Simulation summary

Task: estimate the r²SCAN result for orthorhombic Al3Au2AgO6 (space group Cmcm).
Answer: bulk modulus 186 GPa

Q: What does r²SCAN give for rhombohedral ThCeN2 (space group R-3m)?
A: The density is 9.80 g/cm³, the energy above competing phases is 12 meV/atom, the cohesive energy is 6.60 eV/atom and the states at Fermi level is 0.59 per eV per atom.

Task: estimate the r2SCAN+rVV10 result for ScAsO3 (space group R-3).
Answer: magnetic moment 0.00 μB per atom

Task: estimate the HSE result for monoclinic Ta3SbO9 (space group P21/m).
Answer: magnetic moment 0.00 μB per atom

Q: What does r2SCAN+rVV10 give for cubic Si3As4Te12 (space group I-43d)?
A: The volume is 42.4 Å³ per atom.

Q: What does r²SCAN give for SrInNb2O6 (space group Fm-3m)?
A: The bulk modulus is 193 GPa.

Task: estimate the r²SCAN result for the (001) surface of CsZr3Se6 (space group C2/m).
Answer: adsorption energy of whole H2 in r2SCAN -0.07 eV

Q: What does learned potential, on a structure that it relaxed and DFT didn't give for a (1 1 3)-oriented surface of tetragonal Pt9Cr2Mg (space group P4/mmm)?
A: The adsorption energy of O by a learned potential, on a structure that it relaxed and DFT didn't is 0.52 eV, the adsorption energy of CO by a learned potential, on a structure that it relaxed and DFT didn't is -1.62 eV and the adsorption energy of O less that of CO by a learned potential, on a structure that it relaxed and DFT didn't is 2.14 eV.

Task: estimate the r²SCAN result for rhombohedral Ta3HfCu3O12 (space group R-3) (remark: the magnetic order is undecided).
Answer: largest atomic moment 0.48 μB, magnetisation 0.11 T, size of the spin polarisation at Fermi level 100 % and lead of parallel spins over the best other order 4 meV per magnetic atom

Q: What does r2SCAN+rVV10 give for tetragonal Zn2NbTiZr8Sb4 (space group P42/mcm)?
A: The magnetic moment is 0.01 μB per atom.

Task: estimate the r²SCAN result for orthorhombic Mg2PBr (space group Pna21).
Answer: bulk modulus 35 GPa

Task: estimate the GGA-PBEsol result for monoclinic Hf14Li7N18 (space group C2/m) (compare: mixture).
Answer: volume in PBEsol 10.68 Å³ per atom and formation energy in PBEsol -1.624 eV per atom

Task: estimate the r²SCAN result for a (0 0 1)-oriented surface of orthorhombic GaAcO3 (space group Imma).
Answer: surface energy 1.42 J/m²

Task: estimate the r2SCAN+rVV10 result for Bi2Ga4O9 (space group Pbam).
Answer: density-of-states mass of the electrons 0.69 mₑ, density-of-states mass of the holes 9.32 mₑ, electrons' least distance to the next band, among the states near their edge 0.76 eV, electron mass in the lightest direction 0.49 mₑ, electron mass in the heaviest direction 1.33 mₑ and distance from the electrons' edge to the other spin's 0.00 eV

Task: estimate the HSEsol result for monoclinic In3AsSe3 (space group Cm).
Answer: calculated band gap 0.84 eV

Task: estimate the HSE result for monoclinic GaLa2N3 (space group C2/c).
Answer: calculated band gap 2.64 eV